Q: What does r2SCAN give for Be on Pt's site at the intrinsic stacking fault on (111) in Pt in Fm-3m (remark: this method missed its lab check; a lower structure may be missing)?
A: The Δγ per 1% of sites (dilute random solution estimate) is -2.4 mJ/m².

Q: What does r2SCAN+rVV10 give for Ti(OiPr)4 adsorbed on bare Cu2O(111) (molecular adsorbate, areal density 0.81 nm⁻²)?
A: The E_def,surf is 1.02 eV, the adsorbate contribution to the deformation energy is 1.99 eV, the interaction energy of the strained adsorbate and surface in the distortion/interaction analysis is -6.38 eV and the nonlocal dispersion contribution to the adsorption energy is -1.23 eV.